First-principles data

compound & symmetry & system & method & remark & result \\
\hline
monoclinic ZrO2 & - & Ta atom occupying a Zr lattice site complexed with a Sc atom occupying a Zr lattice site, charge -1, spin 1/2, about C1 symmetry, nucleus: O with 1 Zr at 2.02 Å, 1 Ta at 2.03 Å and 1 Sc at 2.17 Å, 2.03 Å from the atom with the most spin & r2SCAN on HSE06 geometries & in a test radical the isotropic part was over 25% off the all-electron value & isotropic ¹⁷O hyperfine coupling a 1.89 MHz; axial ¹⁷O hyperfine coupling b (A∥ = a + 2b) -2.16 MHz \\
wurtzite ZnO & - & Rh atom occupying a Zn lattice site, charge 0, spin 3/2, about C3v symmetry, nucleus: O with 3 Zn at 1.96 Å and 1 Rh at 2.12 Å, 2.12 Å from the atom with the most spin, mean of 3 alike & HSE06 & - & isotropic ¹⁷O hyperfine coupling a -20.3 MHz; axial ¹⁷O hyperfine coupling b (A∥ = a + 2b) -4.59 MHz; quadrupole coupling eQVzz/h of ¹⁷O -0.36 MHz; field-gradient asymmetry η 0.73; net spin on the atom (in its Voronoi cell) 0.144 electrons; net s spin on the atom (in its PAW sphere) 0.008 electrons \\
cubic Y2O3 & Ia-3 & Ge on Y's site next to interstitial O, charge 0, spin 1/2, on the Y site with 6 O at a mean 2.28 Å, about C1 symmetry, nucleus: O with 4 Y at 2.24 to 2.38 Å and 1 O at 2.56 Å, 2.56 Å from the atom with the most spin & DD-PBE0 on HSE06 geometries & this charge is never the stable one & isotropic ¹⁷O hyperfine coupling a -13.8 MHz; axial ¹⁷O hyperfine coupling b (A∥ = a + 2b) -7.18 MHz; quadrupole coupling eQVzz/h of ¹⁷O -1.40 MHz; net spin on the atom (in its Voronoi cell) 0.038 electrons \\
α-Al2O3 & - & Hf atom occupying an Al lattice site complexed with a Hf atom occupying an Al lattice site, charge 0, spin 1, about Ci symmetry, nucleus: O with 2 Al at 1.77 to 1.86 Å and 2 Hf at 2.07 to 2.11 Å, 2.07 Å from the atom with the most spin, mean of 2 alike & HSE06 & the ground state is unsure & isotropic ¹⁷O hyperfine coupling a 2.37 MHz; axial ¹⁷O hyperfine coupling b (A∥ = a + 2b) 2.23 MHz; net spin on the atom (in its Voronoi cell) 0.110 electrons; net s spin on the atom (in its PAW sphere) -0.001 electrons; net p spin on the atom (in its PAW sphere) 0.014 electrons \\
ordered Hf0.5Zr0.5O2 & Pc & La atom occupying a Zr lattice site complexed with an Al atom occupying a Zr lattice site, polar orthorhombic phase, Hf and Zr in alternate (001) planes, charge -1, spin 1/2, about C1 symmetry, nucleus: O with 2 Zr at 2.06 to 2.15 Å and 1 Hf at 2.13 Å, 2.65 Å from the atom with the most spin & DD-PBE0 on HSE06 geometries & this charge is never the stable one & isotropic ¹⁷O hyperfine coupling a -5.43 MHz; axial ¹⁷O hyperfine coupling b (A∥ = a + 2b) -5.66 MHz; quadrupole coupling eQVzz/h of ¹⁷O 1.62 MHz; net spin on the atom (in its Voronoi cell) 0.032 electrons \\
alpha-quartz SiO2 & P3221 & interstitial O complexed with a S atom occupying an O lattice site, charge +1, spin 1/2, about C1 symmetry, nucleus: O with 2 Si at 1.61 to 1.62 Å, 3.2 Å from the atom with the most spin & DD-PBE0 on HSE06 geometries & - & isotropic ¹⁷O hyperfine coupling a -7.43 MHz; axial ¹⁷O hyperfine coupling b (A∥ = a + 2b) -1.85 MHz; quadrupole coupling eQVzz/h of ¹⁷O -5.44 MHz; net spin on the atom (in its Voronoi cell) 0.014 electrons \\
monoclinic HfO2 & - & Nb atom occupying a Hf lattice site complexed with a La atom occupying a Hf lattice site, charge -1, spin 1/2, about C1 symmetry, nucleus: O with 3 Hf at 2.07 to 2.32 Å, 1 Nb at 2.27 Å and 1 O at 2.37 Å, 2.27 Å from the atom with the most spin & DD-PBE0 on HSE06 geometries & - & isotropic ¹⁷O hyperfine coupling a 0.00 MHz; axial ¹⁷O hyperfine coupling b (A∥ = a + 2b) -3.02 MHz; net spin on the atom (in its Voronoi cell) 0.028 electrons \\
periclase (MgO) & - & vacant Mg site complexed with a Sc atom occupying a Mg lattice site, charge +2, spin 3/2, about C2v symmetry, nucleus: O with 6 Mg at 2.08 to 2.13 Å, 2.95 Å from the atom with the most spin, mean of 4 alike & r2SCAN on HSE06 geometries & in a test radical the isotropic part was over 25% off the all-electron value & isotropic ¹⁷O hyperfine coupling a -0.97 MHz; axial ¹⁷O hyperfine coupling b (A∥ = a + 2b) -1.72 MHz \\
rutile SnO2 & P42/mnm & Cu on Sn's site, charge 0, spin 3/2, about C2v symmetry, nucleus: O with 1 Cu at 2.01 Å and 2 Sn at 2.05 Å, 2.01 Å from the atom with the most spin, mean of 4 alike & r2SCAN on HSE06 geometries & the ground state is unsure; in a test radical the isotropic part was over 25% off the all-electron value & isotropic ¹⁷O hyperfine coupling a -22.8 MHz; axial ¹⁷O hyperfine coupling b (A∥ = a + 2b) -7.35 MHz \\
hexagonal La2O3 & - & interstitial O complexed with an Y atom occupying a La lattice site, charge -1, spin 1/2, about Cs symmetry, nucleus: O with 4 La at 2.28 to 2.44 Å and 1 O at 2.51 Å, 2.51 Å from the atom with the most spin & r2SCAN on HSE06 geometries & this charge is never the stable one; in a test radical the isotropic part was over 25% off the all-electron value & isotropic ¹⁷O hyperfine coupling a -7.84 MHz; axial ¹⁷O hyperfine coupling b (A∥ = a + 2b) -5.22 MHz \\
beta-Ga2O3 & - & Hf atom occupying a Ga lattice site complexed with a Fe atom occupying a Ga lattice site, charge +1, spin 5/2, on the Ga site with 6 O at a mean 2.00 Å and the Ga site with 6 O at a mean 2.00 Å, about C1 symmetry, nucleus: O with 2 Ga at 1.84 Å and 1 Fe at 1.96 Å, 1.96 Å from the atom with the most spin & r2SCAN on HSE06 geometries & in a test radical the isotropic part was over 25% off the all-electron value & isotropic ¹⁷O hyperfine coupling a -17.9 MHz; axial ¹⁷O hyperfine coupling b (A∥ = a + 2b) -1.72 MHz \\
argutite (GeO2) & - & Fe atom occupying a Ge lattice site, charge 0, spin 1, about D2h symmetry, nucleus: O with 3 Ge at 1.87 to 1.91 Å, 3.35 Å from the atom with the most spin, mean of 4 alike & r2SCAN on HSE06 geometries & in a test radical the isotropic part was over 25% off the all-electron value & isotropic ¹⁷O hyperfine coupling a 0.07 MHz; axial ¹⁷O hyperfine coupling b (A∥ = a + 2b) -0.27 MHz \\